Within r2SCAN, the (Cu_i–Lu_Hf) defect complex in monoclinic HfO2 (space group No. 14) (charge 0, atom: Cu with 4 O at 1.89 to 2.38 Å, 3 Hf at 2.60 to 2.83 Å and 1 Lu at 2.70 Å, part of the defect) is found to have a Cu Bader charge q (ground state) of 0.63 e. Within r²SCAN on r²SCAN+rVV10 geometries, a surface Cu atom (bonded to O, and to N of the adsorbate; 0.4 Å below the adsorbate-free surface's top heavy atom) beside reacted SiH2(NEt2)2 (split into C8H21N2Si (on Cu and O) and H (on Cu)) on clean Cu2O(111) surface (coverage 0.81 per nm²) (remark: another termination may be more stable; the surface is metastable, as it has a lower form; includes a rearrangement of the slab; other products may be lower) is found to have a ground-state q_Bader(Cu) of 0.54 e and a Bader atomic charge q(Cu) in the core-hole final state, hole charge counted of 1.13 e. Vacancy-mediated Cu diffusion in Al2Au (space group No. 225) (on Al's site, paired with a vacancy of Al) was studied in r2SCAN, where its Bader charge on Cu in the most stable configuration equals 0.12 e, its local magnetic moment on Cu in the most stable configuration equals 0 μB, its defect-induced volume change upon relaxation, lowest-energy state equals -4.3 Å3, its shortest Cu-Au distance in the lowest-energy state equals 2.62 Å and its shortest Cu-Al distance in the lowest-energy state equals 2.88 Å. A surface Cu atom (bonded to 8 Cu, and to 2 Si of the adsorbate; 0.1 Å above the adsorbate-free surface's top heavy atom) beside reacted Si2H6 (split into 2 × SiH3 (on Cu)) on adsorbate-free Cu (100) facet (coverage 0.99 per nm²) was studied in r²SCAN on r²SCAN+rVV10 geometries (remark: other products may be lower), where its ground-state q_Bader(Cu) equals -0.07 e and its Bader atomic charge q(Cu) in the core-hole final state, hole charge counted equals 0.45 e.